Calculated properties

At the HSE level, C_Si associated with H near the interface of SiO2 on 4H-SiC(11-20) (2.3 Å into the 4H-SiC from interface 1) (remark: one site in one model; this method missed its lab check) shows a thermodynamic charge-state transition energy (0/-1) measured from the valence band top of 4H-SiC of 2.70 eV.